Ba2AgSbO6 (I4/m), uniaxial ε_[001] = +2.4%, ε_⊥ = 0 / PBEsol / energy relative to the unstrained cell 2.967 meV/atom / uniaxial stress, positive in tension 2.680 GPa
chalcopyrite CdGeAs2 (I-42d), -3.6% biaxial strain in the (100) plane, other dimensions held / PBEsol / energy relative to the unstrained cell 29.84 meV/atom / mean in-plane stress, positive in tension -5.648 GPa